First-principles data

r²SCAN molecular dynamics run on initially bare Cu(111), then modified (added F: 6.1 per nm²), recoil ejection of Cu from the surface, kick along the outward normal to the Cu atom, which has 9 Cu-Cu and 1 Cu-F bonds to the surface and lies 1.44 Å below the highest atom, 0.66 nm² cell at 0 K, one trajectory after a recoil of 5.739 eV (remark: may be off, as the trajectory didn't conserve energy well) finished: instantaneous restoring force experienced by Cu at time 123.64 fs = 0.62 eV/Å, instantaneous restoring force experienced by Cu at time 149.79 fs = 0.86 eV/Å, instantaneous restoring force experienced by Cu at time 185.75 fs = 0.55 eV/Å